Cu₅La [F4̄3m] was studied in DFT (PBEsol), where its mean atomic volume equals 14.8 Å3/atom.
Within SCAN, Ti₂Sb [P6₃/mmc] is found to have a mean atomic volume of 17.9 Å3/atom.
Within HSE06+D3(BJ), C₁₀H₁₀Br₂N₂ [P1̄] (at a pressure of 2 GPa) is found to have a mean atomic volume of 10.3 Å3/atom.
Within DFT (r2SCAN), Al₄Ni₂PtNb [R3m] is found to have a mean atomic volume of 13.8 Å3/atom.
Within hybrid DFT (HSE06), RuNi3Al4 [P4/mmm] is found to have a mean atomic volume of 12.1 Å3/atom.
Hg₂MgPb₃Te₆ [Cmmm] (at a pressure of 8 GPa) was studied in DFT (PBEsol), where its mean atomic volume equals 26.6 Å3/atom.
SrSiS3 [Pm-3m] was studied in TM, where its mean atomic volume equals 19.8 Å3/atom.
Within DFT (PBEsol), Ni₉MoAs₂ [P4/mmm] ((110) in-plane biaxial strain of +2.4%) is found to have a mean atomic volume of 11.6 Å3/atom.
Within DFT (LDA), KNaNb2Se6 [Cmm2] is found to have a mean atomic volume of 24.5 Å3/atom.
Within DFT (PBEsol), KOsO3 [Pm-3m] is found to have a mean atomic volume of 11.6 Å3/atom.
Within TM, Sc₂NaRbS₄ [P6̄m2] is found to have a mean atomic volume of 21.9 Å3/atom.
Within DFT (PBEsol), Ti₂Ca₂S₃O₃ [Fmm2] is found to have a mean atomic volume of 15.6 Å3/atom.
Within MACE-MPA-0 (machine-learned potential), Co₃Ge₂S₂ [R3̄m] is found to have a mean atomic volume of 14.1 Å3/atom.
Within r2SCAN+D3(BJ), Mo₂WTaS₈ [Cm] ((100) in-plane biaxial strain of -1.2%) is found to have a mean atomic volume of 17.9 Å3/atom.
FeSi₅ [I4/mcm] ((001) in-plane biaxial strain of -3%) was studied in r2SCAN+rVV10, where its mean atomic volume equals 12.3 Å3/atom.
Within HSE03, Pd₄Lu [I4/m] is found to have a mean atomic volume of 16.6 Å3/atom.